alpha-germanium monoselenide (#62) | rSCAN | hole conductivity effective mass (directional harmonic mean): 1.150 m₀
InGa5Te6, sheet, -2.4% biaxial strain in its plane | PBEsol | hole conductivity effective mass (directional harmonic mean): 0.358 m₀ | E_strain: 8.391 meV/atom | average in-plane stress (tensile positive): -1.396 N/m